Calculated properties

a-InGaZnO4 cooled at a rate of 3 × 10¹² K/s, O atom (neighbours Ga at 1.81 Å (which has 4 O), Zn at 1.98 Å (4 O), In at 2.10 Å (5 O); 3.25 Å from the defect) at an O vacancy (charge +1; the missing O was bonded to 2 In and 1 Ga; nearest metals Ga at 1.7 Å, In at 1.9 Å, In at 2.4 Å, Zn at 3.2 Å and Zn at 3.3 Å) / LAK on r2SCAN geometries (remark: a learned potential made the glass; this form is never the stable one in HSE06) / spin-up minus spin-down s-electron count in the atomic PAW sphere: 0.005 electrons / spin-up minus spin-down p occupancy of the atom's PAW sphere: 0.059 electrons
N-doped 180° (010) domain wall (N on the O site) in the polar orthorhombic Pca2_1 phase of Hf0.5Zr0.5O2, cations ordered in alternating (001) layers, Pbca-type wall reversing the tetragonal pattern but keeping polar-layer registry, q = -1 defect on a 4-coordinate O site, (0.25, 0.25, 0.25) in the paraelectric parent cell, one per 53 Å² of wall, switching path with O going through the cation plane / HSE06 on r2SCAN+rVV10 geometries (remark: not checked against measurements) / energy barrier for moving the defect-free domain wall over the same wall area: 0.849 eV